First-principles data

TiNF (R-3m) was studied in r2SCAN+D4, where its formation enthalpy equals -2.38 eV atom⁻¹. the iridium indium tin boride Ir6In2Sn3B2 (P-62m) was studied in DFT (LDA), where its formation enthalpy equals -0.28 eV atom⁻¹. Ac2AsBr2 (P-3m1) was studied in vdW-DF3-opt2, where its formation enthalpy equals -1.77 eV atom⁻¹. Within DFT (r2SCAN), the uranium cobalt gallium hydride U2Co2Ga10H (Cm) (treated as non-magnetic) is found to have a formation enthalpy of -0.26 eV atom⁻¹. Ti5(CN2)N4 (R-3m) was studied in DFT (r2SCAN), where its formation enthalpy equals -1.50 eV atom⁻¹. Within DFT (r2SCAN), the palladium platinum tin phosphide Pd4PtSnP (P4/mmm) is found to have a formation enthalpy of -0.53 eV atom⁻¹. K3BiAs6Se12 (P-3) was studied in r2SCAN+rVV10, where its formation enthalpy equals -0.50 eV atom⁻¹. Y2Rh2In intermetallic (P4/mbm) was studied in DFT (r2SCAN), where its formation enthalpy equals -0.81 eV atom⁻¹. the lanthanum technetium boride LaTc3B2 (P6/mmm) was studied in DFT-PBE, where its formation enthalpy equals -0.16 eV atom⁻¹. MgMo2CN2 (P6_3/mmc) was studied in DFT (r2SCAN), where its formation enthalpy equals -0.76 eV atom⁻¹. Within DFT (r2SCAN), Hf2CuAl5 intermetallic (P4/mmm) is found to have a formation enthalpy of -0.43 eV atom⁻¹. LiLaSiSe4 (Ama2) was studied in r2SCAN+rVV10, where its formation enthalpy equals -1.42 eV atom⁻¹.